With PBEsol, we obtain for the (112̄0) surface plane of hafnium niobium indium carbide (HfNbInC) in P3̄m1, No. 164 (4.8 Å film) a work function of 3.88 eV.
With r²SCAN, we obtain for selenium replacing ruthenium in calcium ruthenium oxide (Ca₂Ru₂O₇) in I4₁/amd, No. 141 (1 in 8) a substitution energy of 1.60 eV.
With SevenNet-0 (machine-learned potential), we obtain for a neutral Li interstitial in IrInO4 in P21/c (24-atom cell, from the pure elements) a formation energy of -2.42 eV.
Calculations on the neutral magnesium self-interstitial in Mg₂Sc₂Cu intermetallic in I4/mmm, No. 139 (25-atom cell, from the pure elements) with PBEsol yield a formation energy of 2.03 eV.
Calculations on rhodium germanide (Rh₂Ge) in Pnma, No. 62 with HISS yield a computed band gap of 0.00 eV.
Calculations on As substituting for Ga in Ta2GaC MAX phase in P63/mmc (1 in 8) with r2SCAN+rVV10 yield a density of states within about 0.4 eV of the Fermi level of 0.367 states/eV per atom.
Calculations on Sc2NiAs in Amm2 with MACE-MPA-0 (machine-learned potential) yield a shear modulus (Hill average) of 52.16 GPa, a Young's modulus (Hill average) of 133.3 GPa, a Poisson's ratio (Hill average) of 0.278, a longitudinal speed of sound in a polycrystal of 5.706 km/s, a transverse speed of sound in a polycrystal of 3.163 km/s and an elastic Debye temperature of 401.8 K.
Calculations on the (110) surface plane of Pd₅CuIn₄ intermetallic in P4/mmm, No. 123 (4.5 Å film) with r²SCAN yield a mean distance to the nearest neighbour of 2.709 Å, a distance between the film's outermost nuclei of 2.667 Å and a shortest distance between two atoms of 2.522 Å.
Calculations on a neutral Bi vacancy in UBiTe in P4/nmm (24-atom cell, from the pure elements) with PBEsol+D3(BJ)-ATM (remark: doubtful: it includes the strain energy of another functional's geometry) yield a formation energy of 0.80 eV.
Calculations on the Cl3 F1 K2 V1 (010) surface in Immm, No. 71 (4.9 Å film) with PBEsol+SOC (remark: not the ground state; doubtful: it includes the strain energy of another functional's geometry) yield a surface energy of 0.25 J/m².
With r²SCAN, we obtain for silver chromium oxide (Ag₂CrO₂) in P3̄m1, No. 164 a lattice constant a of 2.942 Å, a lattice constant c of 8.690 Å, a density of 7.644 g/cm³, a mean distance to the nearest neighbour of 2.069 Å and a shortest distance between two atoms of 1.967 Å.
Calculations on AsSCl in P3m1 with PBEsol+D3 yield an electron effective mass of 0.54 electron masses.
With HSE06, we obtain for the (110) surface plane of Ta₄Mo₅ intermetallic in I4/mmm, No. 139 (6.8 Å film) a computed band gap of 0.00 eV.
Calculations on Sc₆IrAg₅ intermetallic in Immm, No. 71 with r²SCAN yield a density of states within about 0.4 eV of the Fermi level of 0.734 states/eV per atom.
With HSE06, we obtain for Ag2 As4 Li1 Na1 Ra2 in C222, No. 21 a computed band gap of 0.00 eV.
With r²SCAN, we obtain for niobium replacing tungsten (site 2 of 3) in V₆W₅Mo intermetallic in C2/m, No. 12 (1 in 10) a substitution energy of 0.36 eV.
With r²SCAN, we obtain for the (100) surface of ZrAsS in Immm (7.2 Å film) a work function of 4.27 eV.
Calculations on germanium replacing indium in SrAu₂In intermetallic in R3̄m, No. 166 (1 in 8) with HSEsol yield a density of states within about 0.4 eV of the Fermi level of 0.386 states/eV per atom.
With PBEsol, we obtain for tin replacing aluminum in zinc aluminum selenide in I4̄2m, No. 121 (1 in 10) a net spin moment of the cell of 0.939 μB and a largest spin moment on one atom of 0.162 μB.
With MS1, we obtain for Br1 Cl1 O2 Tl2 in Pmm2, No. 25 an electron effective mass of 0.26 electron masses.
With r2SCAN+D3(BJ)-ATM, we obtain for neutral interstitial oxygen in TaSn₂ intermetallic in P3₁12, No. 151 (27-atom cell) a density of states within about 0.4 eV of the Fermi level of 0.379 states/eV per atom.
With r²SCAN, we obtain for indium replacing aluminum in AgAl intermetallic in Fd3̄m, No. 227 (1 in 16) a density of states within about 0.4 eV of the Fermi level of 0.326 states/eV per atom.
Calculations on hafnium replacing titanium (site 2 of 2) in Th2S3-type titanium(III) oxide (4.17% Hf) with r²SCAN yield a computed gap between filled and empty levels of 0.199 eV.
With r²SCAN, we obtain for the (0001) surface of hexagonal LaH3O3 in P63/m (5.7 Å film) an ionization energy of 5.72 eV.